Calculated properties

## hexagonal Ti₂CS in P6₃/mmc
DFT (r2SCAN) results
bulk elastic modulus: 189 GPa
experiment: bulk modulus = 145 GPa (sound velocities)

## rhombohedral Ba₃SeO₆ in R-3
DFT (r2SCAN) results
average volume per atom: 15.8 Å³/atom

## monoclinic GaCaSb₂ in Cm
DFT (r2SCAN) results
calculated density: 4.96 g/cm3
energy above the convex hull of competing phases: 57 meV/atom
cohesive energy: 3.12 eV atom⁻¹
total DOS at the Fermi energy: 0.08 per eV per atom

## (10-2)-oriented monoclinic CoGe surface in P2₁/c
DFT (r2SCAN) results
specific surface energy: 1.18 J m⁻²

## tetragonal NiPb₂Si₂O₇Br in P4bm
hybrid DFT (HSE06) results
site magnetic moment (max.): 0.81 μB
saturation magnetic polarisation J_s: 0.00 T
energy of the lowest non-ferromagnetic order relative to the ferromagnetic state: -52 meV per magnetic atom

## tetragonal Cr₆C in P4/mmm
DFT (r2SCAN) results
total magnetic moment per atom: 0.23 μ_B/atom

## Cs2NaInBr6 in Fm-3m
HSEsol results
formation energy per atom: -1.55 eV atom⁻¹

## Sr4SiP4 in P-43n
LAK results
calculated VBM–CBM gap: 1.90 eV

## (100)-oriented cubic NiSr₂O₄ surface in Fd-3m
DFT (r2SCAN) results
remark: perhaps lowered by a distortion
specific surface energy: 0.18 J m⁻²

## LaPd2Al3 in P6/mmm
DFT (r2SCAN) results
bulk elastic modulus: 113 GPa

## Ag3RuCl6 in C2
r²SCAN+rVV10 results
average volume per atom: 22.5 Å³/atom

## tetragonal SrGeO₂ in P4/n
DFT (r2SCAN) results
formation energy per atom: -1.98 eV atom⁻¹

## rhombohedral AcFrPo₂ in R-3m
r²SCAN+rVV10 results
bulk elastic modulus: 24 GPa

## BaLaTiS4 in P4/nmm, transition: Néel
HSE06 fit to orders results
Weiss temperature θ from exchange constants fitted to HSE06 spin-configuration energies: -161 K

## (100)-oriented tetragonal Sn₂GaCr₂V₃ surface in I4/m
DFT (r2SCAN) results
specific surface energy: 1.24 J m⁻²

## rhombohedral GaSrO in R-3m
PET-MAD, harmonic, on a structure that the potential relaxed and DFT didn't results
lowest Γ-point optical phonon frequency from a machine-learned potential (negative if imaginary): 110 cm-1
MLIP highest zone-center phonon frequency without the non-analytical correction: 428 cm-1
MLIP-predicted frequency of the softest cell-doubling mode (negative for an unstable mode): 58 cm-1
frequency of the most unstable phonon mode with a machine-learned interatomic potential (negative, or 0 if all modes are stable): 0 cm-1
maximum phonon frequency (machine-learning potential): 434 cm-1
mean phonon frequency ⟨ω⟩ (MLIP): 203 cm-1

## rhombohedral Ge₃As₂Se₃ in R-3m, no spin
r²SCAN+rVV10 results
average volume per atom: 23.1 Å³/atom

## CuFeO2 in I213
r²SCAN+U results
bulk elastic modulus: 70 GPa
experiment: CuFeO2 (delafossite, R-3m): bulk modulus = 156 GPa (powder, 3rd-order Birch-Murnaghan fit, high-pressure XRD)

## monoclinic Mg₄B₃H₄O₆F in C2/c
hybrid DFT (HSE06) results
calculated VBM–CBM gap: 6.59 eV

## YScF6 in Pmn21
DFT (r2SCAN) results
calculated direct band gap: 6.62 eV

## orthorhombic SrFe₂O₅ in Amm2
r²SCAN+U results
total magnetic moment per atom: 0.00 μ_B/atom

## tetragonal Sc₂MgO₄ in P4₁22
r²SCAN+U results
total magnetic moment per atom: 0.00 μ_B/atom

## monoclinic FeF₄ in P2₁/c
r²SCAN+U results
formation energy per atom: -2.08 eV atom⁻¹

## rhombohedral W₂ScFeO₆F₆ in R3
r²SCAN+U+rVV10 results
average volume per atom: 13.2 Å³/atom

## FePd2 in I4/mmm
DFT (r2SCAN) results
calculated density: 10.36 g/cm3
energy above the convex hull of competing phases: 6 meV/atom
cohesive energy: 4.44 eV atom⁻¹
total DOS at the Fermi energy: 0.50 per eV per atom

## trigonal Zn₃BaO₄ in P3₁21
DFT (r2SCAN) results
formation energy per atom: -1.91 eV atom⁻¹

## tetragonal RuMnO₄ in I4₁md
r²SCAN+U results
bulk elastic modulus: 238 GPa

## tetragonal Nb₂Sr₂O₅ in I4/mmm
DFT (r2SCAN) results
formation energy per atom: -2.85 eV atom⁻¹

## tetragonal TiCoN in P4/nmm, double counting: fixed, bands: r2scan, kelvin: 600
r²SCAN+DMFT at 600 K with a fixed double counting, paramagnetic results
DMFT gap in the paramagnetic phase: 0.0 eV

## monoclinic As₂O₃ in Cc
HSE06+D3 results
total magnetic moment per atom: 0.00 μ_B/atom

## orthorhombic ZrNiN₂ in Cmcm
DFT (r2SCAN) results
formation energy per atom: -1.00 eV atom⁻¹

## triclinic Sn₂Pd₂S₁₅ in P1
r²SCAN+rVV10 results
calculated density: 3.42 g/cm3
energy above the convex hull of competing phases: 35 meV/atom
cohesive energy: 3.50 eV atom⁻¹